Calculated properties

Q: What does DFT (r2SCAN) give for Y₂PtAg [P4/mmm, #123]?
A: The mean Fermi velocity is 6.352 10⁵ m/s.

Task: estimate the hybrid DFT (HSE06) result for a (0 1 0)-oriented surface of Ba₂ThCu₂Se₅ [C2/m, #12] (4.2 Å slab).
Answer: ionization energy 5.14 eV

Q: What does optB86b-vdW give for a (10-10)-oriented surface of LaIrSn [P-62m, #189] (19.3 Å slab)?
A: The work function is 3.05 eV.

Task: estimate the DFT (PBEsol) result for a (10-10)-oriented surface of Co₂NiGa₃ [P-3m1, #164] (10.5 Å slab).
Answer: density of states within about 0.2 eV of the Fermi level 0.681 states/eV per atom, spin polarisation near the Fermi level -6.98 % and largest spin moment on one atom 0.522 μB